First-principles data

Calculations on a Zn atom (neighbours O at 1.97, 2.01, 2.02 and 2.24 Å; nearest metal Ga at 2.97 Å; 2.05 Å from the defect) at an O vacancy holding one H (charge 0; as H on metal; the missing O was bonded to 1 In, 2 Ga and 1 Zn; nearest metals Ga at 1.9 Å, Zn at 2.1 Å, Ga at 2.5 Å, In at 2.7 Å and Ga at 3.3 Å) in amorphous multicomponent oxide with In, Ga and Zn cations in a mole ratio of 2:3:1 with r²SCAN (remark: not checked against measurements; a learned potential made the glass; it may ionize in a larger cell; the isotropic part lacks core polarization; this form is never the stable one in HSE06) yield a ⁶⁷Zn Fermi contact coupling constant of 153 MHz, a zinc-67 principal hyperfine parameter A of smallest magnitude of 147 MHz, a ⁶⁷Zn HFC tensor principal value of intermediate magnitude of 149 MHz and a ⁶⁷Zn hyperfine principal value (largest in magnitude) of 162 MHz.
Calculations on a Zn atom (neighbours O at 1.97, 1.97, 2.01 and 2.10 Å; nearest metal Ga at 3.11 Å; 3.7 Å from the defect) at an O vacancy with one H 3.9 Å away (charge 0; as H on metal; the missing O was bonded to 2 Ga and 1 Zn; the metals nearest to the vacant site are Zn at 1.4 Å, Ga at 1.9 Å, Ga at 2.3 Å, Zn at 3.1 Å and Zn at 3.7 Å) in amorphous In-Ga-Zn oxide (In:Ga:Zn = 1:3:2) with LAK on r2SCAN geometries (remark: not checked against measurements; a learned potential made the glass; the isotropic part lacks core polarization; this form is never the stable one in HSE06) yield a ⁶⁷Zn Fermi contact coupling constant of 12.7 MHz, a zinc-67 principal hyperfine parameter A of smallest magnitude of 11.7 MHz, a ⁶⁷Zn HFC tensor principal value of intermediate magnitude of 11.8 MHz and a ⁶⁷Zn hyperfine principal value (largest in magnitude) of 14.7 MHz.
With LAK on r2SCAN geometries, we obtain for a Zn atom (neighbours O at 1.98, 1.99, 2.03 and 2.04 Å; nearest metal Zn at 2.84 Å; 3.05 Å from the defect) at an O vacancy with one H 3.4 Å away (charge 0; as H on metal; the missing O was bonded to 1 Ga and 3 Zn; the metals nearest to the vacant site are Ga at 1.6 Å, Zn at 1.9 Å, Zn at 2.4 Å, Zn at 2.5 Å and Zn at 3.3 Å) in amorphous GaZnO_x (Ga/Zn = 1/5) (remark: not checked against measurements; a learned potential made the glass; the structure isn't a minimum in HSE06; the isotropic part lacks core polarization; this form is never the stable one in HSE06) a ⁶⁷Zn Fermi contact coupling constant of 7.2 MHz, a zinc-67 principal hyperfine parameter A of smallest magnitude of 6.5 MHz, a ⁶⁷Zn HFC tensor principal value of intermediate magnitude of 6.7 MHz and a ⁶⁷Zn hyperfine principal value (largest in magnitude) of 8.4 MHz.
Calculations on a Zn atom (neighbours O at 1.86, 1.88 and 2.00 Å; nearest metal In at 2.82 Å; 4.59 Å from the defect) at an O vacancy holding one H (charge 0; as H on metal; the missing O was bonded to 1 In and 2 Ga; nearest metals Ga at 1.7 Å, Ga at 1.7 Å, Zn at 2.9 Å, In at 3.4 Å and Zn at 3.5 Å) in a-InGaZnO$_4$ (cooling rate 270 K/ps) with LAK on r2SCAN geometries (remark: not checked against measurements; a learned potential made the glass; the isotropic part lacks core polarization; this form is never the stable one in HSE06) yield a ⁶⁷Zn Fermi contact coupling constant of 88.0 MHz, a zinc-67 principal hyperfine parameter A of smallest magnitude of 75.0 MHz, a ⁶⁷Zn HFC tensor principal value of intermediate magnitude of 80.0 MHz and a ⁶⁷Zn hyperfine principal value (largest in magnitude) of 108 MHz.
Calculations on a Zn atom (neighbours O at 1.90, 1.99, 2.01 and 2.07 Å; nearest metal Zn at 2.81 Å; 4.48 Å from the defect) at an O vacancy holding one H (charge 0; as H on metal; the missing O was bonded to 2 Ga and 1 Zn; nearest metals Ga at 1.8 Å, Ga at 1.8 Å, Ga at 3.5 Å, Zn at 3.6 Å and Zn at 3.6 Å) in amorphous Ga-Zn oxide (Ga:Zn = 1:1) with LAK on r2SCAN geometries (remark: not checked against measurements; a learned potential made the glass; the isotropic part lacks core polarization; this form is never the stable one in HSE06) yield a ⁶⁷Zn Fermi contact coupling constant of 13.1 MHz, a zinc-67 principal hyperfine parameter A of smallest magnitude of 12.3 MHz, a ⁶⁷Zn HFC tensor principal value of intermediate magnitude of 12.7 MHz and a ⁶⁷Zn hyperfine principal value (largest in magnitude) of 14.3 MHz.